How well do first-principles methods describe cubic Tl2HfCl6 (Fm-3m)?

### Density
| source | value | notes |
|---|---|---|
| PBE | 4.89 g/cm³ | calculated |
| experiment | 5.25 g/cm³ | - |